Computed values

Calculations on a Br atom (bonded to Si, and to Rh of the surface; one of 3 alike) of intact adsorbed SiBr4 on bare (111)-oriented rhodium surface (θ = 1.01 nm⁻²) with RPBE ΔSCF on r2SCAN+rVV10 geometries (remark: its lab check passed, but had no case like this; at best metastable, as a reacted form is lower) yield a Br 3d5/2 core-level binding energy relative to E$_{F}$ (calibrated against one experimental peak) of 70.22 eV. With r2SCAN+rVV10, we obtain for the reaction OH* + MeOH → OMe* + H2O (surface group's replacement) on OH-terminated anatase TiO$_{2}$(001) with 4.7 terminal OH groups per nm² (in-plane supercell area 1.28 nm²) (remark: not checked against measurements) an activation barrier relative to the adsorbed state of 0.42 eV, a TS energy vs. separated reactants of -0.41 eV, a ΔE‡_rev (adsorbed products) of 0.21 eV and a maximum uphill energy along the full pathway through desorption, from any state to any later one of 0.61 eV. With ωB97M-V/SMD//B3LYP-D4 with 12 explicit outer waters, we obtain for the aqueous equilibrium [MoO(OH)3(H2O)] + C2H8O7P2 ⇌ [MoO(C2H6O7P2)(OH)(H2O)2] + H2O (ligand, in any protonation state: 1-hydroxyethane-1,1-diphosphonate) (remark: not checked against measurements, and ωB97M-V/SMD's mean absolute error on binding constants is 2.5 log units) a log K at 25 °C of 7.4 and a standard free energy of reaction (ΔG°_r, 25 °C) of -42.1 kJ mol⁻¹. With r2SCAN with HSE06 band edges, we obtain for a $\mathrm{Mn_{B}}$ center in c-BP (remark: less sure for a partly filled d or f shell; this method missed its lab check) a (+1/0) CTL above the VBM of 0.33 eV and a (+1/0) CTL below the CBM of 1.63 eV. Calculations on a surface O atom (bonded to Si, and to O of the adsorbate; 2.2 Å below the adsorbate-free surface's top heavy atom) beside adsorbed atomic O on α-quartz SiO$_{2}$(10$\bar{1}$0) with 7.6 vicinal silanols per nm² (θ = 0.76 nm⁻²) with PBEsol ΔSCF on r2SCAN+rVV10 geometries (remark: its lab check passed, but had no case like this; at best metastable, as a reacted form is lower; a bond of the surface opens; less sure, as electrons probably drifted into a level that the hole pulls down) yield an E$_{B}$(O 1s) (adsorbate-free surface E$_{vac}$ = 0, calibrated to one experimental line) of 539.17 eV and an O 1s BE shift from the substrate signal of 1.10 eV. With PBEsol (partly with r2SCAN force constants) + T-matrix and Boltzmann transport, we obtain for a $\mathrm{Cr_{C}}$ center in 3C-SiC (q = +2, spin moment 2 μB, Cr relaxed off-site into an interstitial-vacancy-like configuration, without phonon-carrier scattering) (remark: the same calculation in r2SCAN missed its lab check on dopants that give free carriers; the defect's scattering is probably a little low; leaves out scattering by the defect's spin or reorientation; may not be converged in the phonon mesh; from a small supercell, whose images affect the defect strongly; the force constants are rough; sensitive to a small gap between the defect's levels) a defect concentration giving Δκ$_{L}$/κ$_{L}$,0 = −10% at 300 K of 1.4e+18 cm^-3 and a defect concentration giving Δκ$_{L}$/κ$_{L}$,0 = −50% at 300 K of 2.1e+19 cm^-3. With r2SCAN meta-GGA, we obtain for ZnO:Mo (P6₃mc) with [Mo] = 5.9×10²⁰ cm⁻³ (1.39% of Zn sites) (ordered doping, neutral 3m-symmetry centers, lattice parameters constrained to those of the undoped r2SCAN crystal) (remark: not checked against measurements) an avg. NN bond length at the Mo atom of 1.953 Å, a d$_{min}$(Mo–NN) of 1.922 Å, a d$_{max}$(Mo–NN) of 2.047 Å, an off-centre displacement of molybdenum of 0.36 Å, a total magnetization per dopant atom of 2.03 μB and an average nearest-neighbor distance of the replaced atom in the undoped crystal of 1.973 Å. With r2SCAN meta-GGA, we obtain for an O vacancy with added F near the interface of Al$_{2}$O$_{3}$ on In$_{0.5}$Ga$_{0.5}$As(001) terminated by As (a-Al$_{2}$O$_{3}$ region, 5.2 Å from interface 1 (top face of As-terminated In$_{0.5}$Ga$_{0.5}$As(001) facing Al$_{2}$O$_{3}$)) (remark: one site in one model; shallow levels aren't counted) a charge state with the lowest formation energy at every Fermi level in the In$_{0.5}$Ga$_{0.5}$As gap of 1 e. Calculations on an O atom (bonded to 2 In and 1 Ga at 1.81 to 2.18 Å) in amorphous InGaO_x (In/Ga = 1/1) (quenched, defect-free, sample ID 7) with LAK on r2SCAN geometries (remark: such values missed their lab check; a learned potential made the glass) yield a nuclear quadrupole coupling constant C_Q of ¹⁷O of 6.15 MHz. With r2SCAN on HSE06 geometries, we obtain for Os on Ga's site in beta-Ga2O3 (C2/m) (charge +1, spin 1, on the Ga site with 6 O at a mean 2.00 Å, about Cs symmetry, nucleus: Ga with 6 O at 1.91 to 2.16 Å, 3.14 Å from the atom with the most spin, mean of 2 alike) (remark: the isotropic part lacks core polarization; in a test radical the isotropic part was over 25% off the all-electron value) an isotropic hf interaction constant a of ⁶⁹Ga of 49.8 MHz and a dipolar hyperfine coupling T(⁶⁹Ga) (A∥ = A$_{iso}$ + 2T) of 1.49 MHz. Calculations on the reaction NbI5* → NbI4* + I* on Si-terminated NbSi2(10-12) precovered with 13.7 Si per nm² (1.53 nm² cell) with r2SCAN+rVV10//rev-vdW-DF2 (remark: the same calculation in rev-vdW-DF2 missed its lab check on clean surfaces' barriers; the layer has a lower arrangement that the search missed; the barrier may be too high, as the path starts above the reactants' lowest state; no saddle was found on the path) yield a maximum energy along the proposed reaction path, relative to the gas-phase reactant of -2.44 eV and a shift in the gas-referenced energy maximum of the proposed path relative to the clean surface of 1.13 eV. With rev-vdW-DF2, we obtain for bilayer GaSe-structure Ga$_{2}$SeTe in AbbA BaaB stacking with Se faces meeting at the interface (Te-Ga-Ga-Se below, Se-Ga-Ga-Te above) (stacking order: bottom → top, anions: uppercase) (remark: not checked against measurements) a calculated band-gap energy of 0.97 eV. Calculations on the aqueous-phase water attack that cleaves the Si-C bond of a low-k carbon-doped oxide model (the Si(OH)$_{3}$-CH$_{3}$ cluster) (direct reaction in pure water with 2 more waters included explicitly, no intermediate adduct) with ωB97M-V/SMD//B3LYP-D4 (remark: this method missed its lab check; the change with temperature is unreliable) yield a Gibbs free energy barrier at 80 °C (largest rise from the reactants or any preceding minimum) of 227.3 kJ mol⁻¹, a common logarithm of the transition-state theory (TST) rate per bond per second in pure water at 80 °C of -20.8, a Gibbs free energy barrier at 160 °C (largest rise from the reactants or any preceding minimum) of 243.4 kJ mol⁻¹ and a common logarithm of the transition-state theory (TST) rate per bond per second in pure water at 160 °C of -16.4. With r2SCAN+rVV10, we obtain for wurtzite Zn$_{0.67}$Mg$_{0.33}$O(0001) sandwiched between short-circuited B-terminated ZrB$_{2}$(0001) electrodes (thickness 8 cation layers, zigzag-chain ordering of the minority cation, ZrB$_{2}$ in the AlB$_{2}$ structure strained to the film's in-plane lattice, single domain, abrupt interfaces) (remark: not checked against measurements; carriers spilled into the film in r2SCAN+rVV10, so barriers and fields reflect a pinned band edge, not the interface) an electric field in the film perpendicular to the interfaces (positive in the polarisation direction) of 12.7 MV/cm. With r2SCAN + T-matrix and Boltzmann transport, we obtain for a $\mathrm{Ba_{In}}$ center in rhombohedral ZnInGaO$_{4}$ (R3m) (ordered model, q = -1, n$_{def}$ = 1×10²⁰ cm⁻³, without phonon-carrier scattering) (remark: this method missed its lab check on dopants that give free carriers; the defect's scattering is probably a little low; the real, disordered material conducts heat much less well) an average inverse relaxation time for phonon-defect scattering at 0.5 THz of 0.019 ns⁻¹, an average inverse relaxation time for phonon-defect scattering at 1 THz of 0.40 ns⁻¹, an average inverse relaxation time for phonon-defect scattering at 1.5 THz of 25 ns⁻¹, an average inverse relaxation time for phonon-defect scattering at 2 THz of 6.8 ns⁻¹, an average inverse relaxation time for phonon-defect scattering at 3 THz of 54 ns⁻¹ and an average inverse relaxation time for phonon-defect scattering at 4 THz of 57 ns⁻¹. With ωB97M-V/SMD//B3LYP-D4 with no outer waters, we obtain for aqueous-phase [TiO(C$_{3}$H$_{3}$O$_{4}$)(H$_{2}$O)$_{3}$]+ (distorted octahedral, singlet, ligand bound by 2 carboxyl O, protonated at carboxyl O; ligand, in any protonation state: malonate) an intrinsic atomic orbital (IAO) charge of the Ti atom of 1.42 e, an intrinsic atomic orbital charge on the malonate ligand of -0.49 e, an oxo oxygen partial charge from intrinsic atomic orbital analysis of -0.59 e, a mean net charge per inner-sphere water molecule in the intrinsic atomic orbital basis of 0.22 e and an intrinsic atomic orbital (IAO) charge of the most positive hydrogen of 0.453 e. Calculations on SiGe (F-43m) with Mn on 3.12% of the Ge sites (7.3×10²⁰ cm⁻³) (ordered alloy, periodic array of neutral dopants, at the undoped r2SCAN lattice, no spin-orbit coupling) with HSE06 on r2SCAN geometries (remark: not checked against measurements; the valence band edge is ill-defined) yield an average energy of the lowest minority-spin Mn d-like level in the conduction band referenced to the VBM of 2.29 eV, a bottom of the lowest Mn d level in the minority-spin channel of the conduction band, relative to the valence band maximum of 2.25 eV, a top of the lowest manganese d level, minority spin, in the conduction band, above the valence band edge of 2.32 eV, a filling fraction of the lowest-lying minority-spin Mn d state in the conduction band of 0.0 % and a localisation on the Mn atom of the lowest minority-spin Mn d band in the conduction band of 37 %. With r2SCAN meta-GGA, we obtain for a $\mathrm{Mo_{Rh}}$ center in cubic RhAl (Pm$\bar{3}$m) (remark: not checked against measurements) a dissolution energy of Mo with elemental bulk Mo and Rh as reference states of 2.25 eV. With r2SCAN on r2SCAN+rVV10 geometries, we obtain for a surface W atom (bonded to H and 10 W, and to C of the adsorbate; level with the adsorbate-free surface's top heavy atom; one of 2 alike) beside the adsorbed product of the step NMe2* → MeN=CH2* + H* (earlier: NMe2 is adsorbed alone) on bare (110)-oriented tungsten surface (θ = 0.88 nm⁻²) (remark: the product may have lower forms) a Bader charge on W in the ground state of 0.15 e, a final-state partial charge on W from Bader analysis, including the charge of the core hole of -0.43 e and a max–min spread in initial-state W 4f7/2 chemical shifts among like atoms of 0.13 eV. With HSE06 hybrid DFT, we obtain for the $\mathrm{Mg_{Zn}}$–$\mathrm{Sn_{Zn}}$ pair in ZnO (charge +1, spin 1/2, about Cs symmetry, nucleus: O with 4 Zn at 1.96 to 1.99 Å, 3.79 Å from the atom with the most spin) (remark: probably depends on the cell's size) an isotropic hyperfine parameter a for ¹⁷O of -18.9 MHz, an A$_{dip}$(¹⁷O) (A∥ = A$_{iso}$ + 2A_dip) of -0.79 MHz, a ¹⁷O quadrupolar coupling constant C$_{Q}$ of -0.35 MHz, an asymmetry parameter η of 0.22, a spin density integrated over the atom's Voronoi cell of 0.008 electrons and a local s-channel spin population (PAW-sphere projection) of 0.002 electrons. With rev-vdW-DF2//r2SCAN+rVV10, we obtain for OH/NH-terminated β-Si$_{3}$N$_{4}$(0001) (6.0/6.0 per nm²) after swapping 6.0 OH per nm² for Br (1.50 nm² slab cell) (remark: the starting surface has a lower form) a modification-induced vacuum level shift, measured against the potential deep inside the slab of -0.20 eV. With ωB97M-V//ωB97X-D3(BJ), we obtain for the process TeH(NiPr$_{2}$)(g) + e⁻ → Te(NiPr$_{2}$)(g) + H⁺(g) + 2e⁻ (remark: not checked against measurements) a thermodynamic threshold energy at 0 K of 15.89 eV. With ωB97M-V/SMD//B3LYP-D4, we obtain for the third intermediate in the aqueous cleavage of the Sc-O bond of ScCl2(H2O)-OSc(OH)2(H2O) (a cluster model of Sc2O3) by HF2⁻ (3 further explicit waters, etchant at 1 mol/L, a path on which the metal first binds the new group; at this point: with the bond whole and a new group other than water on the metal) a Sc-O Wiberg bond order (bond to the leaving group) of 0.21, an IAO charge on the central Sc atom of 1.20 e and a partial charge on the leaving oxygen from intrinsic atomic orbital analysis of -0.70 e. Calculations on the $\mathrm{As_{Ga}}$–$\mathrm{Vac_{Ga}}$ pair in GaAs (charge 0, spin 1/2, about C1 symmetry, nucleus: As with 4 Ga at 2.45 to 2.47 Å, 4.05 Å from the atom with the most spin) with DD-PBE0 on HSE06 geometries (remark: probably depends on the cell's size) yield a spin density integrated over the atom's Voronoi cell of 0.039 electrons. Calculations on an O atom (neighbours Ga at 1.81 Å (which has 4 O), Ga at 1.86 Å (4 O), Ga at 1.93 Å (5 O)) in amorphous InGaO_x (In/Ga = 1/5) (quenched, defect-free, sample ID 5) with LAK ΔSCF on r2SCAN geometries (remark: not checked against measurements; a learned potential made the glass) yield an O 1s core-level shift (CLS) from the mean O binding energy in the pristine film of 0.00 eV. With rev-vdW-DF2, we obtain for the reaction Ir(C2H4)2(acac)* → Ir(C2H4)(acac)* + C2H4* on Ir(211) precovered with 7.7 NH per nm² (1.82 nm² cell, acac: acetylacetonate) (remark: the barrier may be far too high, as the path may not begin at the reactant's lowest pose) a TS Ir···C distance (bond cleavage) of 2.60 Å, a ν‡ (magnitude of the imaginary frequency, fixed slab) of 109 cm⁻¹, a net atomic Bader charges summed over the adsorbate in the transition state of 0.03 e and a zero-point energy correction to the forward activation energy of -0.06 eV. With r2SCAN+rVV10//rev-vdW-DF2, we obtain for SiI$_{2}$* on Si-terminated Mo$_{3}$Si(110) precovered with 11.8 Si*/nm² (slab cell with a surface area of 1.35 nm²) (remark: the same calculation in rev-vdW-DF2 missed its lab check on clean surfaces; the surface itself rearranges; an adsorbed state may be short-lived) an adsorption energy E$_{ads}$ (negative = bound) of -2.57 eV and a ΔE$_{ads}$ relative to the clean surface (positive = weaker adsorption) of 0.50 eV. Calculations on the cleavage of the Ga–N bond by HF in water for the Ga(OH)$_{2}$(H$_{2}$O)-NHGa(OH)$_{2}$(H$_{2}$O) cluster model of GaN (microsolvated by 3 extra waters, 1 mol/L etchant, metal binds the entering ligand first) with ωB97M-V/C-PCM//B3LYP-D4 (remark: this method missed its lab check; includes the metal's uptake of water; the metal may hold too few waters; forms with a further bridge, which can be much lower, were left out) yield a Gibbs free energy change at 25 °C from the separated reactants to transition state 1 (Ga-F bond-forming step) of -5.8 kJ mol⁻¹. Calculations on a surface O atom (bonded to 2 Hf, and to Zr of the adsorbate; 0.2 Å above the adsorbate-free surface's top heavy atom) beside intact adsorbed ZrCl4 on bare (001) surface of monoclinic HfO$_{2}$ (θ = 0.95 nm⁻²) with HSE06 ΔSCF on r2SCAN+rVV10 geometries (remark: its lab check passed, but had no case like this; the surface is metastable, as it has a lower form; partly dissociated, with a bond stretched by over 18%; a bond of the surface opens) yield an E$_{B}$(O 1s) (adsorbate-free surface E$_{vac}$ = 0, calibrated to one experimental line) of 536.11 eV and an O 1s BE shift from the substrate signal of 0.07 eV. With RPBE on rescaled rev-vdW-DF2 geometries, we obtain for inward diffusion of H at the Mo/Si-terminated tetragonal MoSi$_{2}$(110) surface (5 H adatoms per cell (9.3 per nm²), the least tightly bound one going from its lowest-energy absorbed state up to 2.15 Å deep to the lowest-energy one 2.15–4.3 Å deep, the rest staying on the surface) (remark: not checked against measurements) an overall activation energy (no ZPE) of 0.59 eV. Calculations on the etch step CF4(g) → CF3 (near the surface, with no covalent bond to it) + F (on 1 Cu), with the surface's Cu-Cu and Cu-Cu formed (CF4 breaking its C-F bond) on bare (111) surface of Cu$_{2}$O (A$_{cell}$ = 1.24 nm²) with HSE06-D3(BJ)//r2SCAN+rVV10 (remark: the surface is metastable, as it has a lower form) yield a calculated gap between the highest occupied and lowest unoccupied levels of the thin slab before reaction, including surface states of 2.05 eV, a HOMO level of the slab before the etch step (E$_{vac}$ = 0) of -5.84 eV and a vacuum-referenced lowest unoccupied eigenvalue of the slab prior to the step of -3.79 eV. With GGA-PBEsol, we obtain for the $\mathrm{Pd_{Co}}$–$\mathrm{Vac_{Co}}$ pair in hcp Co (minimum-energy geometry along the jump path) (remark: a rival form or path lies close; the same calculation in RPBE missed its lab check) a defect relaxation volume of 1.4 Å3.